Relaxed structures from a DFT study of interstitial Ti in Al2SbAs (P-4m2)

They can include metastable forms and reference structures, such as a clean host or a free molecule. Learned potentials proposed many of the starting structures, and made any amorphous part.

A periodic cell (Al24As12Sb12Ti, net moment 4 μB), relaxed in HSE06:
49
Lattice="-4.1789 -8.3578 -5.9181 4.1789 -8.3578 5.9181 -8.3578 4.1789 5.9181" pbc="T T T"
As -2.09 -10.455 -2.957
As -6.339 -6.276 -2.919
Al -2.103 -12.549 -1.61
Al -6.27 -8.381 -1.585
Al -2.096 -8.364 -1.622
Al -6.265 -4.154 -1.612
Al -2.088 -4.178 -1.636
Sb -4.181 -12.526 0.007
Sb -0.012 -12.53 -0.003
Sb -8.34 -8.359 0.033
Sb -4.173 -8.36 0.001
Sb -0.01 -8.354 -0.012
Sb -8.346 -4.177 0.002
Sb -4.169 -4.188 -0.023
Sb -0.013 -4.179 -0.009
Al -4.18 -10.442 1.609
Al 0.003 -10.436 1.592
Al -8.371 -6.259 1.608
Al -4.157 -6.263 1.581
Al -0.015 -6.267 1.585
Al -4.137 -2.098 1.573
Al 0.011 -2.098 1.602
Al -0.117 -14.632 1.65
Al -8.245 -2.085 1.664
As -2.088 -10.442 2.945
As -6.256 -6.199 2.928
As -10.454 -2.095 2.909
As -6.263 -10.439 3.011
As 2.078 -10.44 2.955
As -2.087 -6.267 2.966
As 2.076 -6.266 2.95
As -6.183 -2.091 2.992
As -2.074 -2.096 2.957
Al -6.259 -12.642 4.254
Al -2.087 -8.366 4.301
Al 2.083 -8.343 4.299
Al -6.265 -8.247 4.26
Al -2.088 -4.179 4.321
Al -6.249 -4.165 4.35
Al -6.253 -0.016 4.352
Ti -6.271 -10.445 5.923
Sb 0.002 -8.363 5.905
Sb -4.171 -8.35 5.919
Sb -4.159 -4.173 5.946
Sb -8.363 4.165 5.907
Al -4.207 -6.269 7.523
Al -0.018 -6.274 7.489
Al -4.179 -2.088 7.548
As -2.098 -6.34 8.849

A periodic cell (Al24As12Sb12Ti, charge +3, net moment 1 μB), relaxed in DD-RSH-CAM:
49
Lattice="-4.1789 -8.3578 -5.9181 4.1789 -8.3578 5.9181 -8.3578 4.1789 5.9181" pbc="T T T"
As -2.088 -10.486 -2.942
As -6.38 -6.303 -2.868
Al -2.117 -12.578 -1.606
Al -6.263 -8.426 -1.561
Al -2.098 -8.413 -1.606
Al -6.254 -4.159 -1.602
Al -2.112 -4.175 -1.621
Sb 0.003 -12.557 0.012
Sb -4.172 -12.535 0.028
Sb -8.331 -8.379 0.049
Sb -4.171 -8.375 0.012
Sb -0.016 -8.369 -0.005
Sb -12.508 -4.179 -0.004
Sb -8.373 -4.187 0.005
Sb -4.182 -4.216 -0.004
Sb -0.037 -4.2 -0.003
Al -4.149 -10.454 1.613
Al 0.019 -10.429 1.619
Al -8.385 -6.294 1.628
Al -4.134 -6.291 1.585
Al -0.035 -6.288 1.6
Al -4.111 -2.123 1.569
Al 0.022 -2.134 1.618
Al -0.179 -14.624 1.711
Al -8.186 -2.129 1.74
As -6.249 -6.176 2.907
As -10.457 -2.116 2.889
As -6.262 -10.46 3.05
As -2.074 -10.466 2.954
As 2.082 -10.441 2.985
As -2.096 -6.293 2.992
As 2.061 -6.279 2.955
As -6.137 -2.112 3.033
As -2.062 -2.112 2.961
Al -6.253 -12.723 4.195
Al -6.299 -8.211 4.22
Al -2.069 -8.396 4.301
Al 2.064 -8.333 4.306
Al -2.063 -4.197 4.324
Al -6.242 -4.184 4.399
Al -6.26 -0.043 4.403
Ti -6.263 -10.473 5.935
Sb -4.206 -8.407 5.922
Sb -0.001 -8.389 5.925
Sb -4.127 -4.191 5.957
Al -4.236 -6.278 7.528
Al -0.014 -6.291 7.472
Al -4.208 -2.108 7.56
As -2.106 -6.414 8.821

A periodic cell (Al24As12Sb12Ti, charge +2, net moment 2 μB), relaxed in DD-RSH-CAM:
49
Lattice="-4.1789 -8.3578 -5.9181 4.1789 -8.3578 5.9181 -8.3578 4.1789 5.9181" pbc="T T T"
As -2.093 -10.484 -2.946
As -6.342 -6.295 -2.888
Al -2.117 -12.578 -1.606
Al -6.262 -8.411 -1.565
Al -2.096 -8.402 -1.61
Al -6.257 -4.167 -1.6
Al -2.103 -4.188 -1.624
Sb -4.175 -12.542 0.023
Sb -0.011 -12.54 0.001
Sb -4.168 -8.379 0.014
Sb -0.015 -8.374 -0.005
Sb -8.354 -4.193 0.014
Sb -4.175 -4.206 -0.006
Sb -0.027 -4.209 -0.005
Sb -0.021 -0.045 0.001
Sb -8.33 -8.383 0.052
Al -4.162 -10.46 1.613
Al 0.006 -10.442 1.609
Al -8.383 -6.289 1.62
Al -4.139 -6.284 1.582
Al -0.03 -6.293 1.594
Al -4.117 -2.117 1.578
Al 0.009 -2.143 1.617
Al -0.145 -14.653 1.66
Al -8.185 -2.134 1.731
As -6.25 -6.181 2.911
As -10.444 -2.119 2.905
As -2.082 -10.464 2.957
As 2.078 -10.455 2.971
As -6.263 -10.447 3.027
As -2.092 -6.293 2.985
As 2.062 -6.287 2.955
As -6.141 -2.1 3.039
As -2.067 -2.117 2.974
Al -6.293 -8.219 4.226
Al -6.28 -12.682 4.252
Al -2.085 -8.391 4.311
Al 2.054 -8.355 4.302
Al -2.075 -4.203 4.332
Al -6.242 -4.181 4.393
Al -6.25 -0.019 4.394
Ti -6.262 -10.459 5.935
Sb -4.188 -8.396 5.933
Sb -0.01 -8.383 5.926
Sb -4.138 -4.195 5.961
Al -4.217 -6.288 7.53
Al -0.006 -6.289 7.489
Al -4.2 -2.113 7.559
As -2.094 -6.37 8.844

A periodic cell (Al24As12Sb12Ti, charge +1, net moment 3 μB), relaxed in DD-RSH-CAM:
49
Lattice="-4.1789 -8.3578 -5.9181 4.1789 -8.3578 5.9181 -8.3578 4.1789 5.9181" pbc="T T T"
As -2.097 -10.478 -2.945
As -6.323 -6.294 -2.904
Al -2.11 -12.571 -1.599
Al -6.265 -8.403 -1.569
Al -2.099 -8.39 -1.608
Al -6.254 -4.172 -1.596
Al -2.092 -4.194 -1.619
Sb -4.181 -12.544 0.021
Sb -0.018 -12.544 0.008
Sb -8.34 -8.384 0.041
Sb -4.171 -8.383 0.016
Sb -0.017 -8.373 0
Sb -8.338 -4.208 0.012
Sb -4.166 -4.206 -0.002
Sb -0.017 -4.2 0.003
Sb -0.011 -0.039 0.001
Al -0.112 -14.651 1.649
Al -4.172 -10.462 1.621
Al 0.008 -10.451 1.604
Al -8.38 -6.29 1.618
Al -4.155 -6.287 1.591
Al -0.016 -6.288 1.593
Al -4.145 -2.117 1.587
Al 0.003 -2.123 1.612
Al -8.247 -2.11 1.665
As -6.26 -6.229 2.936
As -10.453 -2.115 2.927
As -6.262 -10.459 3.017
As -2.081 -10.463 2.959
As 2.082 -10.459 2.97
As -2.087 -6.288 2.976
As 2.072 -6.286 2.96
As -6.198 -2.111 3.009
As -2.079 -2.116 2.973
Al -6.261 -12.662 4.278
Al -2.077 -8.384 4.312
Al 2.077 -8.361 4.311
Al -6.265 -8.269 4.284
Al -2.085 -4.202 4.333
Al -6.257 -4.193 4.369
Al -6.257 -0.028 4.371
Ti -6.265 -10.467 5.935
Sb -4.16 -8.364 5.931
Sb 0.003 -8.383 5.923
Sb -4.159 -4.189 5.951
Al -4.206 -6.28 7.529
Al -0.004 -6.29 7.497
Al -4.185 -2.109 7.557
As -2.092 -6.35 8.856

A periodic cell (Al24As12Sb12Ti, net moment 2 μB), relaxed in DD-RSH-CAM:
49
Lattice="-4.1789 -8.3578 -5.9181 4.1789 -8.3578 5.9181 -8.3578 4.1789 5.9181" pbc="T T T"
As -2.099 -10.458 -2.953
As -6.326 -6.275 -2.922
Al -2.109 -12.552 -1.609
Al -6.268 -8.383 -1.587
Al -2.098 -8.366 -1.625
Al -6.256 -4.152 -1.615
Al -2.088 -4.178 -1.639
Sb -4.186 -12.525 0.01
Sb -0.017 -12.524 -0.003
Sb -8.339 -8.362 0.033
Sb -4.173 -8.361 0.002
Sb -0.015 -8.351 -0.012
Sb -8.334 -4.19 0
Sb -4.164 -4.19 -0.02
Sb -0.012 -4.181 -0.012
Sb -0.009 -0.02 -0.012
Al -0.11 -14.632 1.639
Al -4.178 -10.442 1.613
Al 0.007 -10.431 1.593
Al -8.381 -6.268 1.611
Al -4.156 -6.267 1.584
Al -0.016 -6.266 1.585
Al -4.142 -2.098 1.572
Al 0.007 -2.103 1.599
Al -8.245 -2.09 1.652
As -2.085 -10.442 2.942
As 2.072 -6.265 2.95
As -6.26 -6.205 2.928
As -10.452 -2.096 2.911
As -6.261 -10.437 3.01
As 2.079 -10.438 2.959
As -2.087 -6.267 2.966
As -6.192 -2.091 2.99
As -2.078 -2.098 2.958
Al -6.257 -12.641 4.262
Al -2.081 -8.366 4.299
Al 2.079 -8.339 4.298
Al -6.265 -8.247 4.27
Al -2.091 -4.18 4.321
Al -6.256 -4.169 4.351
Al -6.252 -0.01 4.352
Ti -6.262 -10.448 5.922
Sb 0.002 -8.361 5.909
Sb -4.162 -8.341 5.92
Sb -4.164 -4.166 5.945
Al -4.21 -6.26 7.523
Al -0.01 -6.271 7.491
Al -4.181 -2.086 7.553
As -2.095 -6.332 8.848

A periodic cell (Al24As12Sb12Ti, charge +4), relaxed in DD-RSH-CAM:
49
Lattice="-4.1789 -8.3578 -5.9181 4.1789 -8.3578 5.9181 -8.3578 4.1789 5.9181" pbc="T T T"
As -2.121 -10.422 -2.959
As -6.346 -6.301 -2.931
As -2.128 -6.34 -2.944
Al -6.168 -4.18 -1.696
Al -6.307 -8.382 -1.576
Al -2.114 -12.684 -1.52
Al -2.144 -4.082 -1.506
Al -2.122 -8.391 -1.362
Sb -8.317 -4.184 0.018
Sb -0.01 -4.23 -0.003
Sb -4.273 -8.382 0.062
Sb -4.237 -4.221 0.052
Ti -10.464 -4.2 1.537
Al -0.135 -14.558 1.619
Al -4.191 -10.483 1.611
Al -0.034 -10.466 1.615
Al -4.181 -6.304 1.641
Al -0.047 -6.294 1.628
Al -0.146 -2.198 1.631
Al -4.202 -2.098 1.6
Al -8.26 -6.369 1.653
Al -8.271 -2.015 1.664
As -6.266 -10.457 2.981
As -2.115 -10.443 2.966
As -6.241 -6.285 3.03
As -2.105 -6.295 2.986
As -6.244 -2.109 3.024
As -2.155 -2.11 3.007
Al -6.277 -12.556 4.242
Al 1.934 -8.379 4.213
Al -6.239 -8.393 4.344
Al -2.078 -8.371 4.335
Al -2.121 -4.219 4.327
Al -6.271 -0.001 4.337
Al -6.247 -4.197 4.361
Sb -4.162 -8.37 5.938
Sb 4.106 -8.382 5.912
Sb -8.341 -8.349 5.904
Sb -4.173 -4.2 5.941
Sb -0.037 -4.169 5.908
Sb -4.205 -0.025 5.942
Sb -0.003 -8.372 5.95
Sb -8.313 -4.197 5.96
Al -4.165 -6.275 7.514
Al -0.032 -6.256 7.484
Al -4.157 -2.125 7.513
As -6.268 -6.302 8.846
As -6.259 -2.109 8.835
As -2.09 -6.295 8.89

A periodic cell (Al24As12Sb12Ti, net moment 4 μB), relaxed in DD-RSH-CAM:
49
Lattice="-4.1789 -8.3578 -5.9181 4.1789 -8.3578 5.9181 -8.3578 4.1789 5.9181" pbc="T T T"
As -2.09 -10.454 -2.958
As -6.34 -6.276 -2.919
Al -2.104 -12.548 -1.612
Al -6.27 -8.381 -1.585
Al -2.095 -8.363 -1.623
Al -6.264 -4.155 -1.613
Al -2.089 -4.179 -1.637
Sb -4.181 -12.526 0.007
Sb -0.015 -12.527 -0.003
Sb -8.34 -8.359 0.034
Sb -4.172 -8.36 0.001
Sb -0.01 -8.353 -0.012
Sb -8.344 -4.179 0.002
Sb -4.168 -4.187 -0.022
Sb -0.013 -4.18 -0.009
Sb -0.009 -0.016 -0.01
Al -0.117 -14.631 1.65
Al -4.181 -10.442 1.609
Al 0.002 -10.434 1.593
Al -8.37 -6.26 1.609
Al -4.157 -6.263 1.581
Al -0.015 -6.267 1.586
Al -4.136 -2.098 1.574
Al 0.01 -2.1 1.602
Al -8.244 -2.086 1.664
As -2.089 -10.442 2.945
As -6.255 -6.197 2.929
As -10.453 -2.095 2.909
As -6.263 -10.439 3.011
As 2.078 -10.441 2.954
As -2.087 -6.267 2.965
As 2.076 -6.266 2.951
As -6.182 -2.091 2.993
As -2.073 -2.096 2.958
Al -6.26 -12.643 4.254
Al -2.085 -8.365 4.299
Al 2.082 -8.344 4.297
Al -6.266 -8.247 4.261
Al -2.088 -4.179 4.32
Al -6.249 -4.164 4.35
Al -6.252 -0.017 4.353
Ti -6.272 -10.445 5.924
Sb 0.002 -8.364 5.906
Sb -4.167 -8.348 5.92
Sb -4.158 -4.172 5.946
Al -4.207 -6.268 7.523
Al -0.019 -6.275 7.489
Al -4.178 -2.088 7.549
As -2.098 -6.341 8.85
